NaScHfO4 (Amm2)
functional: DFT (r2SCAN)
net magnetic moment: 0.00 μB per atom

Gd2Pt12B5 (P1)
functional: DFT (r2SCAN)
remark: the magnetic order is undecided
net magnetic moment: 0.00 μB per atom

TiBeC (P4/nmm)
functional: DFT (r2SCAN)
net magnetic moment: 0.00 μB per atom

KFeF3 (R-3m)
functional: DFT (r2SCAN)
net magnetic moment: 0.00 μB per atom

LiScBr2 (P6_3/mmc)
functional: DFT (r2SCAN)
net magnetic moment: 0.00 μB per atom

Th2Co15Cu2 (R-3m)
functional: DFT (PBE)
net magnetic moment: 1.07 μB per atom

Cu3TiCl6 (P31m)
functional: r2SCAN+U+rVV10
net magnetic moment: 0.00 μB per atom

Ac2Pt3Si5 (Ibam)
functional: DFT (r2SCAN)
net magnetic moment: 0.00 μB per atom

EuPdPt (Cmcm)
functional: DFT (r2SCAN)
net magnetic moment: 2.33 μB per atom

GdTiNbN4 (Amm2)
functional: DFT (r2SCAN)
net magnetic moment: 0.00 μB per atom

KTl2OsO6 (C2/m)
functional: rev-vdW-DF2
net magnetic moment: 0.00 μB per atom

Cs4ZnAs2 (R-3m)
functional: r2SCAN+rVV10
net magnetic moment: 0.00 μB per atom

Li3LaSb2 (P-3m1)
functional: DFT (PBE)
net magnetic moment: 0.00 μB per atom

NaUN2 (P63/mmc)
functional: DFT (r2SCAN)
net magnetic moment: 0.00 μB per atom

Tl2SbAsO6 (P-31c)
functional: DFT (r2SCAN)
net magnetic moment: 0.00 μB per atom

ScNbCo4Be2 (P4/mmm)
functional: DFT (r2SCAN)
net magnetic moment: 0.00 μB per atom

InPO4·H2O (P-1)
functional: DFT (r2SCAN)
net magnetic moment: 0.00 μB per atom

ZnThSnBr8 (P222)
functional: optB86b-vdW
net magnetic moment: 0.00 μB per atom

Lu6Ni2In (Immm)
functional: DFT (r2SCAN)
net magnetic moment: 0.00 μB per atom

TiCrGe (I4/mmm)
functional: DFT (r2SCAN)
net magnetic moment: 0.00 μB per atom

Cu2MnSiSe4 (I-42m)
functional: r2SCAN+rVV10
net magnetic moment: 0.00 μB per atom

Y5Mg3 (P4/mmm)
functional: DFT (PBE)
net magnetic moment: 0.00 μB per atom

NaAcO2 (I4_1/amd)
functional: DFT (r2SCAN)
net magnetic moment: 0.00 μB per atom

delafossite CuTaN2
functional: r2SCAN+rVV10
net magnetic moment: 0.00 μB per atom